Computed values

1. rhombohedral Cs3Ga3Sb2AsH3 [R3, No. 146]: PBEsol bulk modulus B 29 GPa
2. hexagonal ZrAl2 [P6/mmm, No. 191]: PBEsol theoretical density 4.548 g/cc, ⟨dNN⟩ 2.689 Å, a-axis lattice constant 4.395 Å, lattice constant c 3.169 Å, avg. NN distance at the Al site (3 neighbors) 2.538 Å; vs experiment: ZrAl2 (P63/mmc): density 4.561 g/cm³ (X-ray density)
3. tetragonal TiWMo2Si8 [P4/mmm, No. 123]: r²SCAN+SOC electronic DOS in a window of about ±0.4 eV centered on the Fermi energy 0.212 states/eV per atom
4. tetragonal NaAlSe2 [I4/mcm, No. 140]: TM ΔEf -1.05 eV/atom
5. hexagonal ScTiSnN [P6_3mc, No. 186]: optB88-vdW electronic DOS in a window of about ±0.2 eV centered on the Fermi energy 0.506 states/eV per atom
6. trigonal CsGeO6I [P312, No. 149]: WC lowest optical-branch frequency at the BZ center (negative for an imaginary mode) 56.56 cm⁻¹
7. Mg2CdZnSe4 [P-4m2]: r2SCAN theoretical density 4.332 g/cc, ⟨dNN⟩ 2.545 Å, a-axis lattice constant 4.182 Å, lattice constant c 11.88 Å, avg. NN distance at the Se site (4 neighbors) 2.566 Å
8. rhombohedral LiNbO2 [R3m, No. 160]: vdW-DF-cx ΔEf -2.61 eV/atom
9. Mo6SnPt [Pm-3]: HSE06 calculated band gap Eg 0.00 eV
10. TaNi2Al [P4/mmm]: r²SCAN+rVV10 atomic volume 12.7 Å³ per atom
11. NaLi2BiI6 [R3], +1.5% biaxial strain in the (0001) plane: HSE06 calculated minimum direct band gap 3.493 eV
12. rhombohedral TeSe7O18 [R3, No. 146]: r2SCAN (remark: doubtful: it includes the strain energy of another functional's geometry) alloy formation enthalpy from the R-3 parent compounds Te4O9 and Se4O9 -43.76 meV per atom